Calculated properties

MS2 run on Ge7Si (Pmm2), +3% biaxial strain in the (100) plane finished: volume = 23.7 Å3/atom
r2SCAN run on Sc2O3 (R-3), at 4 GPa finished: enthalpy with the R-3c phase taken as zero = 75.63 meV atom⁻¹
PBEsol run on Zn2STe (R3m) finished: lowest optical phonon frequency at Γ (imaginary shown as negative) = 48.20 cm^-1
PBE run on TiHfNbN3 (P3m1, no. 156) finished: volume = 10.7 Å3/atom